Simulation summary

Fe4Ir3Pd (space group Pmmm) was studied in r²SCAN, where its unsigned on-site spin magnetic moment (Fe, w/ SOC) equals 3.25 μB.